{"formula": "Tl2MnSnTe4", "sg": "I-42m", "case": "(100) surface, 12.6 Å film", "xc": "HISS", "remark": "not the ground state", "electron affinity [eV]": 4.6}
{"formula": "(100) LaBiO2Te surface", "sg": "I4mm", "case": "thickness t = 6.1 Å", "xc": "DFT (PBEsol)", "electron affinity [eV]": 4.3}
{"formula": "(100) Mg2ZnS2Se surface", "sg": "Cmc21", "case": "thickness t = 17.9 Å", "xc": "DFT-LDA", "electron affinity [eV]": 3.6}
{"formula": "(010) LuSeO3Cl surface", "sg": "Pnma", "case": "thickness t = 3.4 Å", "xc": "r2SCAN meta-GGA", "electron affinity [eV]": 1.9}
{"formula": "HfPtSe3Te", "sg": "C2/m", "case": "sheet, 1 layer", "xc": "HSE06+D3(BJ)", "remark": "doubtful", "electron affinity [eV]": 4.6}
{"formula": "In3Al2PAs4", "sg": "Imm2", "case": "(100) surface, 6.2 Å film", "xc": "HSE06 hybrid DFT", "electron affinity [eV]": 4.6}
{"formula": "(11-20) Pb3SnO6 surface", "sg": "R-3", "case": "thickness t = 5.9 Å", "xc": "HSE06 hybrid DFT", "electron affinity [eV]": 3.3}
{"formula": "BaCaAsF", "case": "slab cut parallel to the (101) plane, ca. 8 Å thick, in the ordered crystal's own setting, outermost Ca sites occupied by Zn", "xc": "DFT (PBEsol)", "electron affinity [eV]": 3.1}
{"formula": "Pb2Sn2HgS5", "sg": "Cm", "case": "(010) surface, 8.3 Å film", "xc": "r2SCAN meta-GGA", "electron affinity [eV]": 3.3}
{"formula": "MgTe", "sg": "R-3m", "case": "two-dimensional structure, 2-layer slab", "xc": "r2SCAN+D4", "electron affinity [eV]": 3.0}
{"formula": "(010) Ba3Zn2P4 surface", "sg": "C2/m", "case": "thickness t = 8.6 Å", "xc": "DFT (PBEsol)", "electron affinity [eV]": 2.6}
{"formula": "(11-20) Ga3Al2N3P2 surface", "sg": "R3m", "case": "thickness t = 6.8 Å", "xc": "r2SCAN+SOC", "electron affinity [eV]": 4.0}
{"formula": "(010) MgPb2SSe2 surface", "sg": "Imm2", "case": "thickness t = 5.9 Å", "xc": "DFT-LDA", "electron affinity [eV]": 3.6}
{"formula": "(010) Ca2SnSe4 surface", "sg": "Pbam", "case": "thickness t = 17.5 Å", "xc": "DFT (PBEsol)", "electron affinity [eV]": 4.8}
{"formula": "(110) Sn5S6 surface", "sg": "C2/m", "case": "thickness t = 11.8 Å", "xc": "HISS", "remark": "doubtful: the cells may differ in a second way, such as a distortion that only some of them made, so their differences needn't come from the stated change", "electron affinity [eV]": 4.1}
{"formula": "Cs2PdHgCl6", "sg": "I4/mmm", "case": "(100) surface, 11.1 Å film", "xc": "HSE06 hybrid DFT", "electron affinity [eV]": 4.3}
{"formula": "KCoCl3", "case": "slab cut parallel to the (10-10) plane, ca. 12 Å thick, in the ordered crystal's own setting, outermost K sites occupied by Na", "xc": "HSE06 hybrid DFT", "remark": "doubtful", "electron affinity [eV]": 3.3}
{"formula": "(010) InGa4P4As surface", "sg": "Cm", "case": "thickness t = 3.9 Å", "xc": "DFT (PBEsol)", "electron affinity [eV]": 3.8}
{"formula": "(101) YSeF surface", "sg": "P4/nmm", "case": "thickness t = 10.1 Å", "xc": "r2SCAN meta-GGA", "electron affinity [eV]": 2.4}
{"formula": "(100) In4GaAs2Sb3 surface", "sg": "Imm2", "case": "thickness t = 8.9 Å", "xc": "SCAN+rVV10", "electron affinity [eV]": 4.0}
{"formula": "(101) Li4SSe surface", "sg": "P4/mmm", "case": "thickness t = 6.7 Å", "xc": "r2SCAN meta-GGA", "electron affinity [eV]": 0.9}
{"formula": "(10-10) Ti2SnO6 surface", "sg": "P-31m", "case": "thickness t = 13.0 Å", "xc": "r2SCAN+D3(BJ)-ATM", "electron affinity [eV]": 4.7}
{"formula": "Cs2MgSnTe4", "sg": "I-42m", "case": "(100) surface, 13.6 Å film", "xc": "LAK", "electron affinity [eV]": 3.6}
{"formula": "Cs2SiH6", "sg": "P-3m1", "case": "(11-20) surface, 8.6 Å film", "xc": "EV93", "electron affinity [eV]": 2.0}
{"formula": "Cd3Zn2S3Te2", "sg": "Cm", "case": "(010) surface, 6.3 Å film", "xc": "AM05", "electron affinity [eV]": 3.5}
{"formula": "orthorhombic CuGeO3", "sg": "Pmma", "case": "sheet, 2 layers", "xc": "r2SCAN+D3(BJ)", "remark": "not the ground state", "electron affinity [eV]": 5.7}
{"formula": "(010) Cu2GeO3 surface", "sg": "Cc", "case": "thickness t = 15.9 Å", "xc": "HSE06 hybrid DFT", "remark": "doubtful: the cells may differ in a second way, such as a distortion that only some of them made, so their differences needn't come from the stated change", "electron affinity [eV]": 4.7}
{"formula": "(010) CaO2 surface", "sg": "C2/c", "case": "thickness t = 3.5 Å", "xc": "HSE06 hybrid DFT", "electron affinity [eV]": 1.6}
{"formula": "(100) orthorhombic In2W3O12 surface", "case": "thickness t = 13.5 Å", "xc": "DFT (PBEsol)", "electron affinity [eV]": 4.3}
{"formula": "(11-20) KClF2 surface", "sg": "R-3m", "case": "thickness t = 8.6 Å", "xc": "HSE06 hybrid DFT", "electron affinity [eV]": 2.3}
{"formula": "Pt3TeS5", "case": "sheet", "xc": "r2SCAN+D3(BJ)-ATM+SOC", "remark": "doubtful", "electron affinity [eV]": 4.2}
{"formula": "(010) TlInTiF6 surface", "sg": "Cm", "case": "thickness t = 9.1 Å", "xc": "HSE06 hybrid DFT", "electron affinity [eV]": 3.2}